First-principles data

amorphous oxide of Ga and Zn in the atomic ratio 5:1, Ga atom (bonded to 5 O; 3.85 Å from the defect) at an O vacancy holding one H (charge +1; as H on metal; the missing O was bonded to 2 Ga and 1 Zn; nearest metals Ga at 2.0 Å, Ga at 2.0 Å, Zn at 2.6 Å, Ga at 3.1 Å and Ga at 3.3 Å) by LAK on r2SCAN geometries (remark: such values missed their lab check; a learned potential made the glass) → quadrupole coupling C_Q of ⁷¹Ga -8.1 MHz